DFT results

compound	symmetry	system	functional	remark	energy of formation [eV]
YNbN₂	Pnma	neutral N monovacancy (V_N) (next to 2 Nb), 32 atoms per supercell, pure elements as reference	PET-OMat-S (machine-learned potential)	-	2.96
Zr₅Ge₃	Fmmm	neutral Zr monovacancy (V_Zr) (site 1 of 3), 32-atom simulation cell, Ge-rich chemical potentials	GGA-PBEsol	-	1.26
YSc₄AlN₆	Pm	neutral N monovacancy (V_N) (next to 1 Al and 5 Sc), 24 atoms per supercell, pure elements as reference	vdW-DF-cx	doubtful: it includes the strain energy of another functional's geometry	3.65
Sc3Rh2PdGa3	P31m	neutral Ga vacancy, 27-atom cell, from the pure elements	rev-vdW-DF2	doubtful: it includes the strain energy of another functional's geometry	1.98
SnGe6Si	Cm	neutral Si vacancy, 32-atom cell, from the pure elements	GGA-PBEsol	-	1.31
SrRhGe3	I4mm	neutral Ge-on-Rh antisite, 25-atom cell, from the pure elements	DFT-LDA	doubtful: it includes the strain energy of another functional's geometry	1.54
RbKAgP	P2₁/m	neutral K monovacancy (V_K), 32 atoms per supercell, pure elements as reference	AM05	doubtful: it includes the strain energy of another functional's geometry	1.46
ordered Sn₀.₅Ge₀.₅Se	Cm	neutral Se monovacancy (V_Se) (site 3 of 8), 48 atoms per supercell, pure elements as reference	GGA-PBEsol	doubtful: it relaxed to a cell whose proportions differ from the given one's by over 8%	2.16
Ag₂CuVTe₄	P-42m	neutral Cu monovacancy (v_Cu), 32 atoms per supercell, pure elements as reference	SevenNet-0 (machine-learned potential)	-	0.52
MnMoP2	P63/mmc	neutral Mo vacancy, 32-atom cell, from the pure elements	r²SCAN	doubtful	2.89
Cd₅ZnSe₅Te	P3	neutral Te antisite on the Cd site (Te_Cd) (site 3 of 3), 36 atoms per supercell, pure elements as reference	r2SCAN+rVV10	-	3.07
SrSm2Al2O7	I4/mmm	neutral O vacancy (site 1 of 3), 48-atom cell, from the pure elements	MACE-MPA-0 (machine-learned potential)	-	6.88
ordered Cd₀.₂₅Hg₀.₂₅Zn₀.₅Se	P-42m	neutral Se monovacancy (V_Se), 32 atoms per supercell, pure elements as reference	r²SCAN	doubtful: it includes the strain energy of another functional's geometry	1.95
TlSnCl₃	R-3	neutral Sn monovacancy (V_Sn), 30 atoms per supercell, pure elements as reference	PET-OMat-S (machine-learned potential)	doubtful: it includes the strain energy of another functional's geometry	1.01
Pt3Pd3GeSi2	P3	neutral Pt vacancy, 27-atom cell, from the pure elements	optB86b-vdW	doubtful: it includes the strain energy of another functional's geometry	1.35
LaRuCoB₂	I-4m2	neutral B antisite on the Ru site (B_Ru), 25 atoms per supercell, pure elements as reference	GGA-PBEsol	-	2.23
Sr₄GeS₅	I4	neutral Ge monovacancy (V_Ge), 40 atoms per supercell, pure elements as reference	DFT-LDA	doubtful: it includes the strain energy of another functional's geometry	1.81
In₄NP₃	Pmm2	neutral P antisite on the In site (P_In) (next to 1 N), 32 atoms per supercell, pure elements as reference	HSE	doubtful: it includes the strain energy of another functional's geometry	1.76
Fe₄Pt₅Ni₄	P-1	neutral Ni antisite on the Pt site (Ni_Pt) (next to 4 Fe and 8 Pt), 26 atoms per supercell, pure elements as reference	PET-OMat-S (machine-learned potential)	-	0.05
V₅O₁₂	P1	neutral interstitial Li (Liᵢ), 34-atom simulation cell, O-rich chemical potentials	HSE	-	-3.68
NiHfP₂	P4/nmm	neutral P interstitial (Pᵢ), 32 atoms per supercell, pure elements as reference	GGA-PBEsol	-	4.18
Ti₆Al₂N	Fm-3m	neutral Ti monovacancy (V_Ti), 36 atoms per supercell, pure elements as reference	r²SCAN	-	2.50
Y2Rh3Si	R-3m	neutral Si vacancy, 24-atom cell, from the pure elements	PET-OMAD-S (machine-learned potential)	-	3.88
In₅AlP₅As	Pm	neutral Al antisite on the In site (Al_In) (site 5 of 5), 24 atoms per supercell, pure elements as reference	HSE	doubtful: it includes the strain energy of another functional's geometry	-0.66